First-principles data

- TiV2Mn (space group Fm-3m): PBEsol D(E) averaged from about 0.2 eV below to about 0.2 eV above EF 1.385 states/eV per atom, average Fermi velocity 3.656 10⁵ m/s, VRH shear modulus G 50.00 GPa, VRH Young's modulus 138.3 GPa, stiffness matrix element C11 311.3 GPa, stiffness matrix element C12 139.8 GPa
- Sn3ZnSe4 (space group R-3m): r2SCAN D(E) averaged from about 0.2 eV below to about 0.2 eV above EF 0.069 states/eV per atom
- SrAg2AlSe4 (space group I222): optB86b-vdW D(E) averaged from about 0.2 eV below to about 0.2 eV above EF 0.308 states/eV per atom
- Pb2SnZnTe4 (space group R-3m): r2SCAN D(E) averaged from about 0.2 eV below to about 0.2 eV above EF 0.047 states/eV per atom
- Hf2CAs (space group P6_3/mmc), -2% biaxial strain in the (0001) plane: r2SCAN D(E) averaged from about 0.2 eV below to about 0.2 eV above EF 0.488 states/eV per atom, strain-induced change in total energy 12.92 meV/atom, average in-plane stress (tensile positive) -6.295 GPa
- TaFe2B4 (space group Immm): PBEsol D(E) averaged from about 0.2 eV below to about 0.2 eV above EF 0.577 states/eV per atom, electron spin polarization in an energy window around EF -56.44 %, maximum site-projected spin moment 0.937 μB, MCA energy (positive for easy-axis anisotropy) 0.124 meV/atom, magnetocrystalline anisotropy energy density (positive for an easy axis) 2.370 MJ/m³, μ_orb of the most magnetic element 0.060 μB
- Hf3MoC2N2 (space group R-3m): r2SCAN (remark: doubtful: the k-mesh, or the interpolation on it, may be too coarse) D(E) averaged from about 0.2 eV below to about 0.2 eV above EF 0.272 states/eV per atom
- CrSi (space group P21/c): rSCAN D(E) averaged from about 0.2 eV below to about 0.2 eV above EF 0.638 states/eV per atom
- Sc4GeTe3 (space group Pm-3m), +2% biaxial strain in the (001) plane: PBEsol D(E) averaged from about 0.2 eV below to about 0.2 eV above EF 0.464 states/eV per atom, strain-induced change in total energy 9.774 meV/atom, average in-plane stress (tensile positive) 3.415 GPa
- Fe7Pt (space group Cmmm), +2% biaxial strain in the (010) plane, other dimensions held: PBEsol D(E) averaged from about 0.2 eV below to about 0.2 eV above EF 0.981 states/eV per atom, electron spin polarization in an energy window around EF 4.02 %, maximum site-projected spin moment 2.661 μB, average in-plane stress (tensile positive) 8.592 GPa
- AmO2 (space group Fm-3m): PBEsol+SOC (remark: doubtful) D(E) averaged from about 0.2 eV below to about 0.2 eV above EF 1.065 states/eV per atom
- K2TaAlO6 (space group Fm-3m), -1.5% uniaxial strain along [001]: HISS D(E) averaged from about 0.2 eV below to about 0.2 eV above EF 0.433 states/eV per atom, strain-induced change in total energy 2.202 meV/atom, tension-positive uniaxial stress -4.239 GPa
- Zr3Nb3Ir2 (space group Pmm2), +3.38% shear strain between [100] and [001]: HSE06 D(E) averaged from about 0.2 eV below to about 0.2 eV above EF 0.608 states/eV per atom, strain-induced change in total energy 2.317 meV/atom, shear stress 1.284 GPa
- BaRuO3 (space group P6_3mc), +3% biaxial strain in the (10-10) plane: PBEsol D(E) averaged from about 0.2 eV below to about 0.2 eV above EF 0.636 states/eV per atom, strain-induced change in total energy 13.60 meV/atom, average in-plane stress (tensile positive) 5.200 GPa
- A15 Nb3Al (space group Pm-3n): TASK D(E) averaged from about 0.2 eV below to about 0.2 eV above EF 1.374 states/eV per atom
- Au2InSn (space group P4/mmm), on the lattice of Au2AgSn: AM05+SOC D(E) averaged from about 0.2 eV below to about 0.2 eV above EF 0.405 states/eV per atom